Computed values

We ran r2SCAN+rVV10 on C8H13F2N3O3S (P21) and found that its average partial charge on carbon by Bader partitioning is 0.67 e, its average partial charge on hydrogen by Bader partitioning is 0.29 e, its average partial charge on oxygen by Bader partitioning is -1.19 e, its average partial charge on nitrogen by Bader partitioning is -1.32 e, its average partial charge on sulfur by Bader partitioning is 0.01 e and its average partial charge on fluorine by Bader partitioning is -0.81 e.

We ran DFT (r2SCAN) on CaHPO4 (P1) and found that its average partial charge on calcium by Bader partitioning is 1.68 e, its average partial charge on hydrogen by Bader partitioning is 0.66 e, its average partial charge on phosphorus by Bader partitioning is 3.87 e and its average partial charge on oxygen by Bader partitioning is -1.55 e.

When MgNi5Ga4 (P4/mmm) is calculated with DFT (r2SCAN), the average partial charge on magnesium by Bader partitioning is 1.56 e, the average partial charge on nickel by Bader partitioning is -0.57 e and the average partial charge on gallium by Bader partitioning is 0.32 e.

When Co2Rh3Ir4 (C2/m) is calculated with DFT (r2SCAN), the average partial charge on cobalt by Bader partitioning is 0.45 e, the average partial charge on rhodium by Bader partitioning is -0.06 e and the average partial charge on iridium by Bader partitioning is -0.18 e.

When W2C (Pnnm) is calculated with DFT (r2SCAN), the average partial charge on tungsten by Bader partitioning is 0.87 e and the average partial charge on carbon by Bader partitioning is -1.75 e.

We ran DFT (r2SCAN) on CaMg4 (I4/m) and found that its average partial charge on calcium by Bader partitioning is 1.19 e and its average partial charge on magnesium by Bader partitioning is -0.30 e.

When SrInGe (C2/m) is calculated with DFT (r2SCAN), the average partial charge on strontium by Bader partitioning is 1.35 e, the average partial charge on indium by Bader partitioning is -0.14 e and the average partial charge on germanium by Bader partitioning is -1.21 e.

We ran DFT (r2SCAN) on Zr7Rh3 (P63mc) and found that its average partial charge on zirconium by Bader partitioning is 1.03 e and its average partial charge on rhodium by Bader partitioning is -2.41 e.

We ran DFT (r2SCAN) on HfTiMn2 (P4/mmm) and found that its average partial charge on hafnium by Bader partitioning is 0.91 e, its average partial charge on titanium by Bader partitioning is 1.02 e and its average partial charge on manganese by Bader partitioning is -0.96 e.

We ran DFT (r2SCAN) on Ca8NiAg2 (C2/m) and found that its average partial charge on calcium by Bader partitioning is 0.97 e, its average partial charge on nickel by Bader partitioning is -2.61 e and its average partial charge on silver by Bader partitioning is -2.42 e.

When Fe2PdP (Cmcm) is calculated with DFT (r2SCAN), the average partial charge on iron by Bader partitioning is 0.50 e, the average partial charge on palladium by Bader partitioning is -0.25 e and the average partial charge on phosphorus by Bader partitioning is -0.74 e.

When Cs5AsS4Cl2 (Amm2) is calculated with r2SCAN+rVV10, the average partial charge on cesium by Bader partitioning is 0.83 e, the average partial charge on arsenic by Bader partitioning is 1.24 e, the average partial charge on sulfur by Bader partitioning is -0.92 e and the average partial charge on chlorine by Bader partitioning is -0.85 e.

We ran DFT (r2SCAN) on Ho3Ni6Al2 (Im-3m) and found that its average partial charge on holmium by Bader partitioning is 1.31 e, its average partial charge on nickel by Bader partitioning is -1.05 e and its average partial charge on aluminum by Bader partitioning is 1.19 e.

When SrIr2Zn3 (P6/mmm) is calculated with DFT (r2SCAN), the average partial charge on strontium by Bader partitioning is 1.37 e, the average partial charge on iridium by Bader partitioning is -1.07 e and the average partial charge on zinc by Bader partitioning is 0.25 e.

We ran DFT (r2SCAN) on Fe2NiGa (I4/mmm) and found that its average partial charge on iron by Bader partitioning is 0.18 e, its average partial charge on nickel by Bader partitioning is -0.43 e and its average partial charge on gallium by Bader partitioning is 0.07 e.

We ran r2SCAN+rVV10 on Na3PaSe4 (Cmmm) and found that its average partial charge on sodium by Bader partitioning is 0.86 e, its average partial charge on protactinium by Bader partitioning is 2.18 e and its average partial charge on selenium by Bader partitioning is -1.19 e.

When NbRhGa (P63/mmc) is calculated with DFT (r2SCAN), the average partial charge on niobium by Bader partitioning is 0.98 e, the average partial charge on rhodium by Bader partitioning is -1.02 e and the average partial charge on gallium by Bader partitioning is 0.04 e.

When Mo2O2(PO4)(P2O7) (Cc) is calculated with r2SCAN+U, the average partial charge on molybdenum by Bader partitioning is 2.83 e, the average partial charge on phosphorus by Bader partitioning is 3.89 e and the average partial charge on oxygen by Bader partitioning is -1.33 e.

We ran r2SCAN+rVV10 on C15H17IO3 (P-1) and found that its average partial charge on carbon by Bader partitioning is 0.14 e, its average partial charge on hydrogen by Bader partitioning is 0.04 e, its average partial charge on oxygen by Bader partitioning is -1.22 e and its average partial charge on iodine by Bader partitioning is 0.77 e.

When MgAl7 (Fm-3m) is calculated with DFT (r2SCAN), the average partial charge on magnesium by Bader partitioning is 1.56 e and the average partial charge on aluminum by Bader partitioning is -0.22 e.

We ran DFT (r2SCAN) on Li4TaNb3O12 (R3) and found that its average partial charge on lithium by Bader partitioning is 0.91 e, its average partial charge on tantalum by Bader partitioning is 3.02 e, its average partial charge on niobium by Bader partitioning is 2.88 e and its average partial charge on oxygen by Bader partitioning is -1.27 e.

We ran DFT (r2SCAN) on TiMo5 (C2/m) and found that its average partial charge on titanium by Bader partitioning is 1.21 e and its average partial charge on molybdenum by Bader partitioning is -0.24 e.

When Ag4S2F3 (C2/c) is calculated with DFT (r2SCAN), the average partial charge on silver by Bader partitioning is 0.69 e, the average partial charge on sulfur by Bader partitioning is -0.26 e and the average partial charge on fluorine by Bader partitioning is -0.75 e.

We ran r2SCAN+rVV10 on Sr3Ge2As4 (C2/c) and found that its average partial charge on strontium by Bader partitioning is 1.45 e, its average partial charge on germanium by Bader partitioning is 0.38 e and its average partial charge on arsenic by Bader partitioning is -1.27 e.